{"formula": "interstitial Cl in the Ru(10-10) subsurface", "case": "1.4 Cl/nm², most stable site at a depth of 2.15–4.3 Å", "xc": "rev-vdW-DF2", "remark": "metastable, as a structure with a displaced host atom lies over 1 eV lower", "greatest distance moved by a host atom [Å]": 0.83, "host-lattice distortion energy E_dist [eV]": 3.97}